Computed values

[HSE06 on r²SCAN geometries] amorphous In-Ga-O with In:Ga = 1:2, Ga atom (bonded to 5 O; to 4 O without the defect; 3.24 Å from the defect) at an O vacancy (charge +2; the missing O was bonded to 1 In and 2 Ga; nearest metals In at 2.4 Å, Ga at 2.5 Å, Ga at 2.6 Å, Ga at 2.8 Å and Ga at 3.2 Å) (remark: such values missed their lab check; a learned potential made the glass; includes a lasting rearrangement of the glass): C_Q (e²qQ/h) of ⁷¹Ga = 23.5 MHz
[DFT-r2SCAN] amorphous mixed oxide of indium, gallium and zinc in the atomic proportions 2:1:1, O atom (bonded to 1 In, 1 Ga and 1 Zn; 3.87 Å from the defect) at interstitial H (charge +1; as a hydroxyl; nearest metals Zn at 2.5 Å, In at 2.5 Å, Ga at 2.7 Å, In at 2.7 Å and In at 2.9 Å) (remark: such values missed their lab check; a learned potential made the glass; includes a lasting rearrangement of the glass): ¹⁷O quadrupole coupling C_Q (eQV_zz/h) = 4.49 MHz, electric-field-gradient (EFG) asymmetry η = 0.61
[PBEsol on HSE06 geometries] alpha-alumina, gallium-carbon pair (Ga_Al–C_O), charge 0, spin 1, about C1 symmetry, nucleus: Ga with 1 C at 1.90 Å and 5 O at 1.90 to 2.11 Å, part of the defect, 1.9 Å from the atom with the most spin (remark: the isotropic part lacks core polarization): isotropic hyperfine parameter a(⁶⁹Ga) = -44.2 MHz, anisotropic part (A∥ − a_iso)/2 of the ⁶⁹Ga hyperfine interaction = 6.36 MHz
[r²SCAN+rVV10] HfO2(-111) (monoclinic, hydroxylated, terminal OH 2.3/nm², bridging OH 2.3/nm²), band of the Hf-O stretch of OH bonded to Hf (one mode per cell) at the reacting site after the step (O)2HfCl2* + H2O → (O)2HfCl(OH)* + HCl (earlier: HfCl4 binds at O-H and loses Cl as HCl, then the grafted group loses Cl as HCl to another O-H), 1.3 nm² surface cell (remark: not checked against measurements; the product may have lower forms): infrared intensity I⊥ (per cell, field perpendicular to the surface plane) = 4.2 km/mol
[r²SCAN-D4/SMD//B3LYP-D4] aqueous-phase Si–Cl bond breaking induced by the HF2⁻ ion in Si(SiH3)3–Cl (model cluster for halogen-etched silicon), associative pathway, 2 additional explicit waters, etchant concentration 1 mol/L (remark: this method missed its lab check; rough, as its top isn't a saddle): Gibbs energy of activation at 25 °C taken as the largest increase from the reactants or any preceding minimum = 21.0 kJ mol⁻¹, log10 of the Eyring rate constant per bond (s⁻¹) at 25 °C and 1 M etchant = 9.1
[PBEsol on rescaled r²SCAN geometries] copper (Fm-3m, No. 225), substitutional-interstitial Ge-O pair (Ge on the Cu site), 108-atom host supercell, defects separated by 1.82 Å, no host atom adjacent to both, 3 copper atoms next to the oxygen (remark: not checked against measurements): pair binding energy (positive when binding is favorable) = -0.216 eV
[rev-vdW-DF2] MoO2Cl2(ads) on Si-precovered Mo(321) with an Si areal density of 5.4 × 10^14 cm⁻², supercell area of 1.11 nm² (remark: this method missed its lab check on clean surfaces; it may split as it lands; an adsorbed state may be short-lived): ΔE_ads relative to the clean surface (positive = weaker adsorption) = 2.28 eV
[r²SCAN molecular dynamics] bare TiN(100), one impact of a neutral 25 eV Cl atom, incident along the normal, aimed at a point 0.1 Å from the highest Ti atom, on a line that passes 0.10 Å from Ti 0.2 Å below the top and 0.10 Å from N 2.2 Å below the top, slab at 0 K, depths below the host's highest atom, negative above it (remark: one trajectory, not a mean): ΔPE at 44.7 fs = 11.59 eV, ΔPE at 86 fs = 8.73 eV, ΔPE at 209.4 fs = 10.60 eV
[DFT-HSE06] monoclinic (P21/c) Hf0.5Zr0.5O2 with Sc on 9.38% of the cation sites and P on 9.38% of the cation sites, stress-free, one quasi-random Hf13Zr13Sc3P3O64 cell: ⟨ε^S⟩, static relative permittivity = 18.2, lowest principal clamped static permittivity ε^S = 14.8, intermediate principal clamped static permittivity ε^S = 16.5, largest principal static dielectric constant at fixed strain = 23.3
[r²SCAN molecular dynamics] α-quartz SiO2(0001) slab carrying 9.7 geminal silanols per nm², onto which 5.6 HF per nm² were placed, one impact of a neutral 50 eV Ar atom, θ = 0°, aim point 0.1 Å from the topmost Si atom, impact parameters 0.63 Å to O at 3.1 Å above the top and 0.63 Å to H at 2.6 Å above the top, T = 0 K, depth positive below the host's topmost atom and negative above (remark: one trajectory, not a mean): r(projectile–nearest atom) at t = 0.8 fs = 3.33 angstrom, r(projectile–nearest atom) at t = 5 fs = 2.69 angstrom, r(projectile–nearest atom) at t = 9.2 fs = 2.08 angstrom, r(projectile–nearest atom) at t = 13.5 fs = 1.59 angstrom, r(projectile–nearest atom) at t = 16.1 fs = 1.48 angstrom, r(projectile–nearest atom) at t = 19.1 fs = 1.58 angstrom
[transition-state theory with Eckart tunneling on r²SCAN-D4//ωB97X-D3(BJ)] the gas-phase ligand exchange Pt(CH3)3Cp + SiH3N(CH3)2 → Pt(N(CH3)2)(CH3)2Cp + SiH3CH3 (remark: not checked against measurements): base-10 logarithm of the limiting high-pressure rate constant k∞ in cm³ molecule⁻¹ s⁻¹ at 100 °C = -41.2, base-10 logarithm of the limiting high-pressure rate constant k∞ in cm³ molecule⁻¹ s⁻¹ at 200 °C = -36.1, base-10 logarithm of the limiting high-pressure rate constant k∞ in cm³ molecule⁻¹ s⁻¹ at 300 °C = -32.7, base-10 logarithm of the limiting high-pressure rate constant k∞ in cm³ molecule⁻¹ s⁻¹ at 400 °C = -30.3
[r²SCAN+rVV10] polar orthorhombic ZrO2 (space group 29) with cation-site Er at 6.25% and compensating O vacancies on 1.56% of the O sublattice, (111) layer under equibiaxial strain of 0%, one Zr30Er2O63 special quasi-random cell, domain-wall-free polarization reversal through the tetragonal phase (remark: not checked against measurements): ΔEsw (switching barrier) = 31.8 meV per formula unit, E_reversed − E_initial (dopants fixed in place) = 12.4 meV per formula unit, half of the polarisation reversal 2P_s along the c-axis = 48.3 μC cm⁻², out-of-plane spontaneous polarization = 28.1 μC cm⁻²
[DFT-HSE06] β-silicon nitride, titanium-carbon pair (Ti_Si–C_Si), net magnetization 1 μB (q = +1), 0 μB (q = 0), metastable geometry for q = +1: ΔQ in the one-dimensional configuration coordinate diagram (+1/0) = 1.17 amu^½ Å, ΔR_max between charge states +1 and 0 = 0.11 angstrom
[ωB97X-D3(BJ)] intermediate minimum on the potential energy surface for the gas-phase ligand exchange Pt(CH2CHCH2)2 + Si2H6 → PtH(CH2CHCH2) + CH2CHCH2SiH2SiH3, on the singlet surface, with no reacting bonds present except the existing Pt–C and the new Pt–H: r(Si–C) for the bond made in the reaction = 3.18 angstrom, Mayer bond order of the Si–C bond formed in the reaction = 0.03
[ωB97M-V/SMD//B3LYP-D4 with no outer waters] [NbO(H2PO4)2(OH)(H2O)2] in water, distorted octahedral, singlet, ligand bound by 2 phosphoryl O, protonated at phosphoryl O ×4; ligand, in any protonation state: phosphate: lowest Wiberg bond order from Nb to the ligand's phosphoryl O = 0.52, highest Wiberg index of the Nb–O(phosphoryl) bonds to the ligand = 0.63, Nb–oxo bond order (Wiberg) = 1.89, niobium–hydroxo Wiberg bond order (WBO) = 0.95, smallest WBI between Nb and a coordinated water molecule = 0.17, maximum niobium–water bond order (Wiberg) = 0.33
[r²SCAN + transition-state theory with a kT/h prefactor] near-interface O vacancy in interface model 2 of GeO2 on Ge(001), 1.5 Å into the Ge from interface 1, total charge 0, reaction: Ge-Ge + H2O → Ge-OH + H-Ge (remark: one path at one site in one model; not checked against measurements): log10 kf (kf in s⁻¹, ZPE-corrected) at 125 °C = -11.6, log10 kf (kf in s⁻¹, ZPE-corrected) at 400 °C = -1.3
[DFT-r2SCAN] amorphous In-Zn oxide (In:Zn = 1:3), Zn atom (bonded to 4 O; 3.78 Å from the defect) at interstitial H (charge +1; as a hydroxyl; nearest metals Zn at 2.2 Å, Zn at 2.5 Å, In at 2.7 Å, In at 2.8 Å and Zn at 2.8 Å) (remark: such values missed their lab check; a learned potential made the glass): C_Q(⁶⁷Zn) = 15.3 MHz, electric-field-gradient (EFG) asymmetry η = 0.32
[optB88-vdW//rev-vdW-DF2] reaction Rh(C2H4)2(Cp)* → Rh(C2H4)2* + (Cp)* on Rh(111) precovered with 1.3 (Cp) per nm², supercell area of 1.57 nm² (remark: the same calculation in rev-vdW-DF2 missed its lab check on clean surfaces' barriers; the path may rise further; any barrier to entering the layer is left out; only an estimate, as no saddle converged): saddle-point energy with respect to the gaseous reactant = -0.65 eV
[optB88-vdW//rev-vdW-DF2] the reaction CH3OH* → CH3O* + H* on Ir(211) precovered with 1.6 (EtCp) per nm², 1.82 nm² cell (remark: the same calculation in rev-vdW-DF2 missed its lab check on clean surfaces' barriers): Ea from the adsorbed reactant = 0.42 eV, activation barrier for the back reaction starting from separately adsorbed products = 1.22 eV
[r²SCAN with semicore states] amorphous In-Ga-Zn oxide (In:Ga:Zn = 3:1:1), O atom (bonded to 2 In and 2 Zn at 1.99 to 2.14 Å), defect-free, quenched sample 7 (remark: such values missed their lab check; a learned potential made the glass; the sign means little, as η is near 1): ¹⁷O quadrupole coupling C_Q (eQV_zz/h) = 2.47 MHz
[r²SCAN+rVV10] amorphous sp²-bonded BN, reaction B-N + H2S → B-SH + H-N of one molecule with one B-N bond, at one 1.41 Å bond picked for a low transition state, with the attacked B bonded to 3 N, and the leaving N to 3 B at angles of 112° and 123° to the bond (remark: the glass is a bond-switching model): ZPVE contribution to the reactant-complex energy (w.r.t. the infinitely separated molecule and glass) = 0.07 eV
[LAK on r²SCAN geometries] amorphous Ga-Zn-O with Ga:Zn = 1:2, Ga atom (bonded to 5 O; to 4 O without the defect; 3.58 Å from the defect) at an O vacancy (charge +2; the missing O was bonded to 1 Ga and 2 Zn; nearest metals Zn at 1.7 Å, Ga at 2.6 Å, Zn at 3.1 Å, Zn at 3.2 Å and Ga at 3.3 Å) (remark: such values missed their lab check; a learned potential made the glass; the sign means little, as η is near 1): C_Q (e²qQ/h) of ⁷¹Ga = 23.5 MHz
[DFT-r2SCAN] Al at the coincidence interface of Cu(111) with β-Si3N4(0001), one solute atom per 0.50 nm², matched at 9:1 surface cells, rotated by 0°, Si3N4 strained by -0.3% and -0.3% (remark: this method missed its lab check; an idealized interface, with no sites tried inside the Si3N4; the fracture surfaces are metastable; may not be fully relaxed; the conductor would break within itself first; holds only for this coverage, as the guest rebuilds the face; includes a transfer of charge that parted faces wouldn't have): change in ideal work of separation per segregant atom, Rice-Wang thermodynamic model, segregant on the Si3N4 fracture surface (negative if embrittling) = -1.24 eV, areal change in work of separation caused by the solute (negative if embrittling), solute on the Si3N4 fracture surface = -0.40 J/m2
[r²SCAN molecular dynamics] gallium nitride (P63mc, No. 186), gallium recoil atom, WZ, PKA coordinated by 4 N, 192 atoms, 0 K, [0.91 -0.22 -0.69 -1] recoil, 48° to a PKA→bonded neighbor vector, impact parameter b = 0.9 Å for N 4.5 Å downrange, single run, E_PKA = 29.7 eV: number of gallium vacancies remaining = 1, number of nitrogen vacancies remaining = 0.00, residual misplaced atom count (interstitial, shifted or anti-site) = 1, number of replacement atoms (excluding antisites) = 0.00, final distance of the primary recoil atom from its original lattice site = 4.3 angstrom
[r²SCAN+rVV10] clean (0001) surface of hexagonal La2O3, surface O atom (bonded to 4 La; 0.8 Å below the adsorbate-free surface's top heavy atom; one of 2 alike) beside reacted NF3 (split into NO (with O from the slab, on La and O) and 3 × F (on La)), θ = 0.83 nm⁻² (remark: other products may be lower): smallest bond length d(O–La) = 2.28 angstrom, O-La bond length (max) = 2.71 angstrom
[RPBE] Mn diffusion along the coincidence interface of Cu(111) with Al-terminated wurtzite AlN(0001), 13:9 lattice match, 13.9° rotation, strains of -2.2% and -2.2% in AlN (remark: the same calculation in r2SCAN missed its lab check; an idealized interface): energy of Mn in the substitutional position above its ground-state configuration there = 0.00 eV, relative stability of the Mn_Cu–V_Cu pair (energy above the most stable Mn state there) = 0.96 eV
[harmonic transition-state theory on RPBE//rev-vdW-DF2] the reaction AlH(CH3)2* → AlH(CH3)* + CH3* on Al/Sc-terminated Al3Sc(111) precovered with 8.6 Cl per nm², 1.16 nm² cell: log10 of the forward rate constant in s⁻¹ at 200 °C = -4.6, log10 of the forward rate constant in s⁻¹ at 300 °C = -1.7, log10 of the forward rate constant in s⁻¹ at 400 °C = 0.3
[DFT-HSE06] an O vacancy with added H near the interface of amorphous HfO2 on amorphous Al2O3, 0.1 Å into the amorphous Al2O3 from interface 1 (remark: one site in one model; not checked against measurements): binding energy of H relative to a free H atom (positive if bound), charge state +1 before and after binding = 3.65 eV, binding energy of H relative to a free H atom (positive if bound), charge state 0 before and after binding = 2.04 eV, energy released on binding a free H atom, with the Fermi level at the conduction-band minimum of amorphous HfO2 = 3.17 eV
[DFT-r2SCAN] zinc-blende GaAs (F-43m), As on Ga's site next to B on Ga's site, charge 0, atom: B with 4 As at 2.10 to 2.18 Å, part of the defect: net Bader charge on B in the ground state = 0.25 e
[optB86b-vdW on r²SCAN geometries] Ru-Al compound Ru2Al3 (I4/mmm, No. 139), calcium diffusing by the vacancy mechanism, substituting for Ru, as a complex with a vacant Ru site (remark: the same calculation in r2SCAN missed its lab check): Ea for diffusion at constant cv = 2.23 eV
[RPBE] NiAl3 (Pnma), cementite-type structure, axes c < a < b, in tension along [010], other stresses relaxed (remark: not checked against measurements; in r2SCAN an instability sets in before the peak): engineering strain at the peak of the tensile stress–strain curve = 13.2 %
[HISS] c-silicon, silicon-gold pair (Si_i–Au_Si), spin-polarized, total moment 0 μB at charge state +1 and 1 μB at charge state 0 (remark: it has rearranged away from the named sites; one charge is never the lowest (negative U); this method missed its lab check): (1+/0) donor level above the valence band = 1.26 eV, (1+/0) donor level below the conduction band = 0.16 eV